Formula	Symmetry	Method	Remark	Result
orthorhombic YRuGaSb3	Cmce	r2SCAN+rVV10	-	mass density 7.55 g/cm³; formation energy with respect to competing phases 220 meV per atom; cohesion energy 4.19 eV per atom; DOS at the Fermi level 0.53 per eV per atom
MnNbN	P4/nmm	r²SCAN	-	heat of formation -0.8 eV per atom
Zn2InN	Pmc21	r²SCAN	-	heat of formation 0.0 eV per atom
tetragonal ScGa3O3	P-4m2	r²SCAN	-	mass density 5.24 g/cm³; formation energy with respect to competing phases 190 meV per atom; cohesion energy 4.96 eV per atom; DOS at the Fermi level 0.10 per eV per atom
orthorhombic Pd3S	Cmcm	r²SCAN	-	total magnetic moment per atom 0.0 μB per atom
ZrTiWMn3	P63mc	r²SCAN	-	total magnetic moment per atom 0.0 μB per atom
fergusonite yttrium niobate	-	the RPA on formation and cohesion (on r2SCAN's orbitals)	-	RPA formation energy -3.40 eV per atom; cohesive energy in the random-phase approximation 6.91 eV per atom
Sr2AlRu2VO10	C2	r²SCAN	-	bulk modulus 118 GPa
AgTiO2	Pmn21	r2SCAN+U	-	volume 13 Å³ per atom
orthorhombic Ba3MgMn6Cu2As6Te2	Imm2	r²SCAN	-	mass density 5.61 g/cm³; formation energy with respect to competing phases 67 meV per atom; cohesion energy 3.67 eV per atom
rhombohedral Cr3Co7Ga6	R-3m	r²SCAN	-	maximum magnetic moment on an individual atom 2.29 μB; saturation magnetization 0.30 T; magnitude of the spin polarisation P at the Fermi energy 72 %
monoclinic CuHgPCl	P2/m	r2SCAN+rVV10	-	heat of formation -0.4 eV per atom
tetragonal Ac2O2Se	I4/mmm	r2SCAN+rVV10	-	mass density 8.36 g/cm³; formation energy with respect to competing phases -125 meV per atom; cohesion energy 6.62 eV per atom
rhombohedral ScTi3Co3Pd9	R-3m	r²SCAN	-	mass density 9.59 g/cm³; formation energy with respect to competing phases 60 meV per atom; cohesion energy 4.87 eV per atom; DOS at the Fermi level 0.35 per eV per atom
LaTiSbS6	Pmc21	r2SCAN+rVV10	-	total magnetic moment per atom 0.0 μB per atom
triclinic ZrTiWS7	P1	r2SCAN+rVV10	-	mass density 4.57 g/cm³; DOS at the Fermi level 0.05 per eV per atom
trigonal LaMg3InAs4	P3m1	r2SCAN+rVV10	-	volume 25 Å³ per atom
triclinic Ag4MnO3S	P-1	r2SCAN+rVV10	-	volume 14 Å³ per atom
monoclinic CdFe2Te4	P2_1	r²SCAN	-	bulk modulus 22 GPa
orthorhombic niobium trifluoride (NbF3)	Cmmm	r²SCAN	-	total magnetic moment per atom 0.0 μB per atom
orthorhombic CaHfGe2	Pmmn	r²SCAN	-	volume 21 Å³ per atom
orthorhombic Mg3W5Ag2	Imma	r²SCAN	-	volume 17 Å³ per atom
monoclinic Ag3NiNbO5	P2/c	r2SCAN+U	the magnetic order is undecided	maximum magnetic moment on an individual atom 1.68 μB; saturation magnetization 0.00 T; energy by which FM order is favored over the best competing order 0.0 meV per magnetic atom
hexagonal Zr3Nb2Ge3	P6_3/mcm	r2SCAN, from the Fermi surface	-	average Drude plasma frequency 2.56 eV